First-principles data

At the PBE level, ordered Al0.125Ga0.875P0.25As0.75 [Cm] (remark: doubtful: it includes the strain energy of another functional's geometry) shows a formation energy referenced to the Amm2 phases of Ga4PAs3 and Al4PAs3 of 0.544 meV/atom.